First-principles data

O atom adsorbed on bare TiC(100), coverage of 0.82 nm⁻²
functional: vdW-DF2
remark: the same calculation in r2SCAN+rVV10 missed its lab check
adsorption energy (negative if bound): -5.16 eV
adsorption energy (against half a free O2 molecule): -2.47 eV

AlCl₃ adsorbed on amorphous HfO₂ (F: 6.7 nm⁻²), molecular adsorption, coverage 0.84 nm⁻²
functional: RPBE-D3//r2SCAN+rVV10
remark: not checked against measurements; one small patch, and a learned potential made the glass; counts from the monomer, though the vapour can be largely dimers; the surface is metastable, as it has a lower form
adsorption energy (negative if bound): -1.75 eV